Calculated properties

crystal, symmetry, case, functional, remark, result
Mg3Sc4Rh, "P4/mmm, No. 123", -, HSE06, doubtful, spin polarisation near the Fermi level 1.31 %
ZrPt2Se6, "P-3m1, No. 164", -, GFN1-xTB (tight binding), doubtful: it relaxed to a cell whose proportions differ from the given one's by over 8%, "near-Fermi-level density of states (DOS, window half-width ≈ 0.4 eV) 0.838 states/eV per atom"
BaLa3, R-3m, "(10-10) surface, 10.8 Å film", HSE06, -, work function Φ 2.58 eV
MnFe2Ni3, Amm2, -, MEAM (force field), -, K_0 170 GPa
Ti10AuSb5, "C2, No. 5", "neutral Sb vacancy defect (Vac_Sb) (next to 10 Ti), 32-atom supercell", PBEsol, -, "near-Fermi-level density of states (DOS, window half-width ≈ 0.4 eV) 1.072 states/eV per atom"
KH2NiPO5, "Pmn21, No. 31", -, HSE06, -, theoretical E_g 5.21 eV
LaFeF6, "Fm-3m, No. 225", -, HSE06, -, largest local spin magnetic moment μ_spin 4.292 μ_B
ScBr2I, C2/m, "Y substituting for Sc, 1 in 8", vdW-DF-C09, doubtful: it includes the strain energy of another functional's geometry, substitutional energy -0.50 eV